Calculated properties

amorphous Si3N4 with 4.3 NH2 and 4.3 NH per nm², dimethylbis(methylcyclopentadienyl)hafnium adsorbed on a full inhibitor layer of acetylacetone (enol) (bound by Hacac + NH2* → C5H7O2* + NH3; 3.4 per nm²), less one molecule per cell,, 1.16 nm² cell | ωB97M-V//r²SCAN+rVV10 (remark: not checked against measurements; one patch of a glass that a learned potential made; the slab has a lower form) | molecular adsorption energy (negative if bound): -1.05 eV
(2×1)-O/W(110) with 1/2 ML of O at 3-fold sites, HfCl4 adsorbed, 1.13 nm² cell | r²SCAN+rVV10 (remark: not checked against measurements) | molecular adsorption energy (negative if bound): -2.18 eV
a-SiO2 slab with 4.1 surface OH per nm², benzoic acid adsorbed, 1.45 nm² cell | HSE06-D3(BJ)//r²SCAN+rVV10 (remark: not checked against measurements; one patch of a glass that a learned potential made; the slab has a lower form) | molecular adsorption energy (negative if bound): -1.53 eV
amorphous TiO2 with 4.1 OH per nm², butanethiol adsorbed, 1.46 nm² cell | rev-vdW-DF2//r²SCAN+rVV10 (remark: not checked against measurements; one patch of a glass that a learned potential made) | molecular adsorption energy (negative if bound): -0.98 eV
bare Ru(0001), (cyclopentadienyl)tris(dimethylamido)hafnium adsorbed on a full inhibitor layer of 1,2,4-triazole (bound by triazole → C2H3N3*; 3.8 per nm²), less one molecule per cell,, 1.57 nm² cell | r²SCAN+rVV10 (remark: not checked against measurements) | molecular adsorption energy (negative if bound): -1.34 eV
TiN(111) surface with 1 ML of NH at the lattice positions of the next N layer, MoO2Cl2 adsorbed, 0.93 nm² cell | r²SCAN+rVV10 (remark: not checked against measurements; crowded by its periodic images; the adsorbed molecule is an ion) | molecular adsorption energy (negative if bound): -1.15 eV
wurtzite CoO(0001) with 5.7 bridging OH per nm² (a model of cobalt's native oxide), MoCl5 adsorbed on a full inhibitor layer of butanethiol (bound by BuSH + OH* → C4H9S* + H2O; 5.7 per nm²), less one molecule per cell,, 1.40 nm² cell | r²SCAN+rVV10 (remark: not checked against measurements; it binds more strongly between the inhibitors; its electronic state is in doubt; the adsorbed precursor has a lower state, perhaps behind a barrier; the adsorbed precursor is ionized, so this holds only at about one per cell) | molecular adsorption energy (negative if bound): -1.08 eV
amorphous Ta2O5 with 4.7 OH per nm², 3-hexyne adsorbed, 1.27 nm² cell | r²SCAN+rVV10 (remark: not checked against measurements; one patch of a glass that a learned potential made; the slab has a lower form) | molecular adsorption energy (negative if bound): -1.00 eV
a-HfO2 slab with 6.7 surface OH per nm², (cyclopentadienyl)tris(dimethylamido)hafnium adsorbed, 1.19 nm² cell | optB88-vdW//r²SCAN+rVV10 (remark: not checked against measurements; includes a rearrangement of the surface; one patch of a glass that a learned potential made) | molecular adsorption energy (negative if bound): -1.76 eV
clean (110) facet of Mo, NH3 adsorbed, 1.12 nm² cell | RPBE//r²SCAN+rVV10 (remark: not checked against measurements) | molecular adsorption energy (negative if bound): -0.67 eV
bare Cu(111), H2 adsorbed on a full inhibitor layer of HCOOH (bound by HCOOH → CHO2* + ½ H2; 6.7 per nm²), 1.48 nm² cell | rev-vdW-DF2//r²SCAN+rVV10 (remark: r2SCAN+rVV10 missed its lab check on layers' densities and losses) | molecular adsorption energy (negative if bound): -0.10 eV
a-Al2O3 slab with 7.2 surface OH per nm², tetrakis(dimethylamido)hafnium adsorbed on a full inhibitor layer of acetic acid (bound by AcOH + OH* → C2H3O2* + H2O; 5.4 per nm²), less one molecule per cell,, 1.11 nm² cell | rev-vdW-DF2//r²SCAN+rVV10 (remark: not checked against measurements; one patch of a glass that a learned potential made; the reference layer relaxed to a lower form; the slab has a lower form) | molecular adsorption energy (negative if bound): -0.88 eV